Computed values

CaBi2Te4 [R-3m] by AMSET without the carriers' screening of phonons (r2SCAN's bands fitted to HSE06's, with spin-orbit coupling) -> n-type carrier mobility at 600 K computed with AMSET 106 cm²/(V s), AMSET power factor at 600 K and optimal electron doping 4.7 μW/(cm K²), Seebeck coefficient calculated with AMSET at 600 K and an electron concentration of 10¹⁹ cm⁻³ -165 μV/K, peak n-type ZT at 600 K with an assumed lattice thermal conductivity 0.22, AMSET electron mobility along the second-best axis at 600 K 154 cm²/(V s), Fröhlich scattering rate for electrons in the pristine material at 600 K 98.7 per ps
LaPtGe [I41md] by anisotropic Eliashberg theory in r2SCAN -> r2SCAN superconducting critical temperature from the anisotropic Eliashberg equations 6.6 K; vs measured: superconducting temperature = 3.53 K (tI12 (LaPtSi type))
Sr3MoN4 [C2/c] by r2SCAN -> mass density 4.58 g/cm^3, energy relative to the most stable decomposition products -67 meV per atom, atomisation energy per atom 4.90 eV atom⁻¹
Sc3PtZn2 [P-3m1] by r2SCAN -> calculated energy band gap 0.00 eV
ordered AgHg1.5Cd0.5GaS4 [P1] by HSE06 -> calculated energy band gap 1.48 eV
Sc2S3 [Fddd] by r2SCAN (remark: without LO-TO splitting) -> top zone-centre optical mode 376 cm⁻¹
Hg2SnSe4 [I-4], temperature: 300, grain: 20, mass of: Hg, mass: 89.0 by Boltzmann equation in r2SCAN+rVV10, with Hg's mass set to 89 -> wave-like tunneling fraction of the lattice thermal conductivity at 300 K from the Boltzmann transport equation in r2SCAN with the mass of one element altered 6.70 %, relative weight of four-phonon processes in the scattering of heat-conducting phonons at 300 K after changing the mass of one atomic species (r2SCAN Boltzmann transport) 22.1 %, phonon mean free path at 50% cumulative lattice thermal conductivity at 300 K (BTE, r2SCAN, one element's mass changed) 31.7 nm, a-axis lattice thermal conductivity κ_lat at 300 K with mass substitution on one element (r2SCAN, phonon BTE) 1.63 W/m·K, r2SCAN lattice thermal conductivity κ_lat in the b direction at 300 K from the Boltzmann transport equation with one element's mass altered 1.63 W/m·K, κ_ph ∥ c (300 K, phonon BTE, DFT-r2SCAN, modified mass for one element) 1.10 W/m·K
Sc2TiO5 [Cmc21], temperature: 300, mass of: Sc, mass: 138.9 by Boltzmann equation in r2SCAN, with Sc's mass set to 138.9 -> directionally averaged κ_L at 300 K from the r2SCAN phonon BTE with one element's mass altered 7.59 W/m·K, r2SCAN Boltzmann-transport lattice thermal conductivity κ_l along the best-conducting direction at 300 K after mass substitution on one element 8.72 W/m·K, κ_lat along the lowest-conductivity axis (T = 300 K, BTE, r²SCAN, mass of one atomic species changed) 5.81 W/m·K, lattice thermal conductivity anisotropy κ_max/κ_min at 300 K with one element's mass changed (BTE, r2SCAN) 1.50, direction-averaged κ_L at 300 K without isotope scattering (r2SCAN phonon BTE, modified atomic mass for one element) 7.59 W/m·K, average phonon linewidth-to-frequency ratio at 300 K from the r2SCAN Boltzmann transport equation with the mass of one element modified 2.46 %
Rh4ZnSi2 [C2/m] by r2SCAN -> formation energy per atom -0.56 eV atom⁻¹
(110) CdSeO3 surface [Pnma] by r2SCAN+rVV10 -> surface energy γ 0.65 J m-2
V6Si5 [Ibam] by r2SCAN -> largest atom-resolved magnetic moment 0.90 μB, saturation magnetization 0.11 T, unsigned degree of spin polarisation at E_F 16 %, energetic preference for ferromagnetism over the lowest-lying alternative ordering 10 meV per magnetic atom
SrZnSe2 [Pmn21] by ensemble Monte Carlo (on r2SCAN's valleys corrected by HSE06) -> percentage fall in electron velocity from its maximum on doubling the field 22 %, maximum of the electron velocity–field curve 1.01 10⁷ cm/s, field E at which electron v_d reaches 90% of v_max 92 kV/cm, MC-simulated electron mobility μ_n along the applied field 100 cm²/(V s), electric field at peak electron drift velocity 120 kV/cm, mean electron energy ⟨E⟩ (F = 100 kV/cm) 0.240 eV
NbRu6Al5 [Immm] by r2SCAN -> mass density 8.43 g/cm^3, energy relative to the most stable decomposition products -9 meV per atom, atomisation energy per atom 5.91 eV atom⁻¹, N(E_F) 0.65 per eV per atom
Sc3Mg2Pd3 [P4/mmm] by r2SCAN -> K_0 80 GPa
Sc3SbTe2 [R-3m] by r2SCAN -> mass density 5.53 g/cm^3, energy relative to the most stable decomposition products -2 meV per atom, atomisation energy per atom 4.48 eV atom⁻¹, N(E_F) 0.49 per eV per atom
BiCdSe2Br [Pnma] by HSE06+D3 -> calculated energy band gap 2.27 eV
BaAg2GeS4 [I-42m], (211) surface by r2SCAN -> surface energy γ 0.48 J m-2
Zr3Rh5 [Cmcm] by r2SCAN, from the optical spectrum -> conduction-electron plasma energy 2.78 eV
ThAuAl2 [Cmcm] by r2SCAN -> net spin moment 0.00 μ_B/atom
AcTaO4 [Cmc21] by HSE06 -> net spin moment 0.00 μ_B/atom
Ta3VRu2 [Cmmm] by r2SCAN -> modulus of elasticity in shear 96 GPa, E 256 GPa
kochkarite (PbBi4Te7) [P-3m1], temperature: 600, bands: hse06 by Boltzmann transport at a constant relaxation time (r2SCAN's bands fitted to HSE06's, with spin-orbit coupling) -> thermopower of the undoped material at 600 K 83 μV/K
TiVSnC [P-3m1] by Ziman's formula (on r2SCAN's electron-phonon coupling, with PBEsol's spin-orbit correction) -> temperature coefficient of the phonon-limited resistivity at 300 K (r2SCAN, with any spin-orbit correction) 0.417 % per K
TiRuSi [Pnma] by r2SCAN+rVV10 -> mass density 6.84 g/cm^3, energy relative to the most stable decomposition products 58 meV per atom, atomisation energy per atom 6.35 eV atom⁻¹, N(E_F) 0.22 per eV per atom
Ba4Nb2WO12 [R-3m] by r2SCANh, of the electrons alone, at long wavelengths -> birefringence Δn 0.137, refractive index 2.080
ordered Mg0.125Zn0.875Te [F-43m] by r2SCAN+rVV10 -> average volume per atom 28.8 Å^3/atom
CdI2-type ZrSe2 by r2SCAN+rVV10 -> modulus of elasticity in shear 24 GPa, E 58 GPa
Sr3WN3 [P63/m] by r2SCAN -> mass density 5.57 g/cm^3, atomisation energy per atom 4.93 eV atom⁻¹, N(E_F) 0.12 per eV per atom
Ho3GeSe2 [Immm] by r2SCAN (remark: 4f moments left out) -> net spin moment 0.00 μ_B/atom
In6ReO12 [R-3] by r2SCAN with the gap of HSE06, with independent particles -> Im(ñ) of the film at 193 nm 0.59, n_film(193 nm) 1.88
Cu2SiTe3 [Cc] by r2SCAN -> mass density 5.73 g/cm^3, energy relative to the most stable decomposition products 23 meV per atom, atomisation energy per atom 3.32 eV atom⁻¹; vs measured: Cu2SiTe3 (phase not stated): density = 5.69 g/cm³ (300 K)
MnFe4Ge3 [Pm] by r2SCAN -> net spin moment 0.00 μ_B/atom